Calculated properties

1. Cl at the Au Σ11 (113) symmetric tilt GB with [1-10] tilt axis (fcc), A = 0.71 nm² per solute: RPBE (remark: only its sign in r2SCAN was checked against measurements) ΔW_sep per solute atom (Rice-Wang), solute at the most stable site of either fracture surface, negative for embrittlement -2.11 eV
2. V at the coincidence interface of Cu(111) with Ti-terminated TiN(111), one solute atom per 0.66 nm², matched at 4:3 surface cells, rotated by 30°, TiN strained by -2.4% and -2.4%: RPBE (remark: the same calculation in r2SCAN missed its lab check; an idealized interface, with no sites tried inside the TiN; the conductor would break within itself first) change in Griffith work of interfacial separation per solute atom (Rice-Wang, negative if embrittling), solute on the copper fracture surface 0.39 eV
3. interstitial H at the coherent interface of C54 TiSi2(001) with O-terminated α-quartz SiO2(0001), 0.59 nm² per solute atom, 1:1 coincidence of surface unit cells, 0.1° in-plane rotation, strain in SiO2 of -2.9% and -3.4%, a-axis shortest and c-axis longest: RPBE (remark: the same calculation in r2SCAN missed its lab check; an idealized interface, with no sites tried inside the SiO2; the fracture surfaces are metastable; the host has moments that may be an artifact; the conductor would break within itself first; the bare oxygen-rich face may have a lower form) ΔW_sep per solute atom (Rice-Wang), solute on the TiSi2 fracture surface, negative for embrittlement -1.03 eV
4. C54 TiSi2 with Ni substituted on Ti sites at the (131) twin boundary, areal solute density 1/0.73 nm⁻², indices referred to a cell with a < b < c: DFT-PBEsol (remark: not checked against measurements) Δ(2γ_int) per solute atom in the Rice-Wang model, solute in the as-cleaved position (negative = embrittling) -0.42 eV